Computed values

formula  space group  theory  result
TaIrSe₄  Cm  r2SCAN+rVV10  elastic constant (C46) -10.4 GPa
Sc₂Ni₃Si  P6₃/mmc  r2SCAN  elastic constant (C11) 293 GPa; elastic constant (C12) 78.5 GPa; elastic constant (C13) 89.4 GPa; elastic constant (C33) 302 GPa; elastic constant (C44) 60.0 GPa
Mn(CO₃)₂  P2₁/c  r2SCAN+U  elastic constant (C44) 62.6 GPa; elastic constant (C55) 79.4 GPa; elastic constant (C66) 31.2 GPa; elastic constant (C15) 9.2 GPa; elastic constant (C25) -4.8 GPa; elastic constant (C35) 4.3 GPa
Na₅InS₄  P2₁/m  r2SCAN  elastic constant (C44) 8.7 GPa; elastic constant (C55) 17.1 GPa; elastic constant (C66) 18.5 GPa; elastic constant (C15) 1.3 GPa; elastic constant (C25) -6.7 GPa; elastic constant (C35) 9.3 GPa